Task: estimate the rev-vdW-DF2 result for atomic H adsorbed on Ru(0001) precovered with 1.3 dmbd per nm² (1.59 nm² cell, dmbd: 2,3-dimethylbutadiene).
Answer: net Bader charge of the adsorbate -0.27 e, change in surface work function after adsorption 0.05 eV and harmonic ν_max of the adsorbate 1083 cm⁻¹

Q: What does rev-vdW-DF2 give for nitrogen adatom on CN-precovered rhodium (111) (2.0 × 10¹⁴ CN per cm²) (1.01 nm² of surface per periodic cell)?
A: The net Bader charge of the adsorbate is -0.67 e, the change in surface work function after adsorption is 0.09 eV and the harmonic ν_max of the adsorbate is 525 cm⁻¹.

Task: estimate the rev-vdW-DF2 result for BC adsorbed on the Si-terminated Mo3Si(110) surface.
Answer: net Bader charge of the adsorbate -1.93 e, adsorbate-induced work function change, one adsorbate per 1.35 nm² 0.09 eV and harmonic ν_max of the adsorbate 1339 cm⁻¹

Q: What does rev-vdW-DF2 give for Al(acac) adsorbed on Al/Ni-terminated NiAl(110) (acac: acetylacetonate)?
A: The net Bader charge of the adsorbate is 0.93 e, the adsorbate-induced work function change, one adsorbate per 0.94 nm² is -1.57 eV and the harmonic ν_max of the adsorbate is 3118 cm⁻¹.

Q: What does rev-vdW-DF2 give for CH3CHCHCH2 adsorbed on Ir(211)?
A: The net Bader charge of the adsorbate is -0.05 e, the adsorbate-induced work function change, one adsorbate per 1.09 nm² is -0.80 eV and the harmonic ν_max of the adsorbate is 3066 cm⁻¹.

Task: estimate the rev-vdW-DF2 result for Ni(CO) adsorbed on Ni/Si-terminated NiSi(111) precovered with 13.0 Si per nm² (1.16 nm² cell).
Answer: net Bader charge of the adsorbate -0.31 e, change in surface work function after adsorption 0.19 eV and harmonic ν_max of the adsorbate 2015 cm⁻¹

Task: estimate the r2SCAN+rVV10 result for OH adsorbed on hydroxylated monoclinic HfO2(-111), with 2.3 terminal OH and 2.3 bridging OH per nm² (coverage 0.76 per nm², intact).
Answer: net Bader charge of the adsorbate -0.71 e, VL shift upon adsorption -0.25 eV and absolute net spin population of the adsorbate from Hirshfeld analysis 0.00 Bohr magnetons

Q: What does rev-vdW-DF2 give for Ti(NH2)CpCl adsorbed on N/Ti-terminated TiN(100)?
A: The net Bader charge of the adsorbate is -0.21 e, the adsorbate-induced work function change, one adsorbate per 1.07 nm² is -0.06 eV and the harmonic ν_max of the adsorbate is 3441 cm⁻¹.

Q: What does rev-vdW-DF2 give for NH2 on W(110)?
A: The net Bader charge of the adsorbate is -0.51 e, the adsorbate-induced work function change, one adsorbate per 1.14 nm² is -0.36 eV and the harmonic ν_max of the adsorbate is 3404 cm⁻¹.

Task: estimate the r2SCAN+rVV10 result for MoOCl4 on amorphous Si2N2O with NH2, OH and NH surface densities of 1.7, 3.4 and 3.4 nm⁻² (coverage 0.85 × 10¹⁴ cm⁻², molecular state) (remark: the gap nearly closes, so it's sensitive to the cell and method; one small patch, and a learned potential made the glass; the surface is metastable, as it has a lower form).
Answer: net Bader charge of the adsorbate -0.10 e and VL shift upon adsorption 0.68 eV

Q: What does rev-vdW-DF2 give for atomic O adsorbed on Mo/N-terminated β-Mo2N(001)?
A: The net Bader charge of the adsorbate is -1.05 e, the adsorbate-induced work function change, one adsorbate per 1.08 nm² is 0.07 eV and the harmonic ν_max of the adsorbate is 475 cm⁻¹.

Task: estimate the r2SCAN+rVV10 result for SnMe(NMe2)3 adsorbed on bare Cu(111) (coverage 0.67 × 10¹⁴ cm⁻², molecular state) (remark: at best metastable, as a reacted form is lower in r2SCAN+rVV10).
Answer: net Bader charge of the adsorbate -0.34 e and Φ(with adsorbate) − Φ(without adsorbate) -1.03 eV

Task: estimate the r2SCAN+rVV10 result for atomic O adsorbed on fluorinated anatase TiO2(101), with 5.2 terminal F and 5.2 bridging F per nm² (coverage 0.86 per nm²).
Answer: net Bader charge of the adsorbate -0.57 e, VL shift upon adsorption -0.03 eV and absolute net spin population of the adsorbate from Hirshfeld analysis 0.00 Bohr magnetons

Task: estimate the rev-vdW-DF2 result for SiH2F adsorbed on CoSi(100) exposing both Co and Si atoms.
Answer: net Bader charge of the adsorbate 0.02 e, adsorbate-induced work function change, one adsorbate per 1.17 nm² 0.19 eV and harmonic ν_max of the adsorbate 2085 cm⁻¹

Task: estimate the r2SCAN+rVV10 result for BuOH adsorbed on Mo(110), with half a layer of O in threefold hollows (2×1) (coverage 0.89 × 10¹⁴ cm⁻², molecular state).
Answer: net Bader charge of the adsorbate 0.06 e and Φ(with adsorbate) − Φ(without adsorbate) -0.98 eV

Q: What does rev-vdW-DF2 give for Al(N(CH3)2)3I adsorbed on Al-terminated Al3Ti(110)?
A: The net Bader charge of the adsorbate is -1.13 e, the adsorbate-induced work function change, one adsorbate per 1.87 nm² is -0.23 eV and the harmonic ν_max of the adsorbate is 3071 cm⁻¹.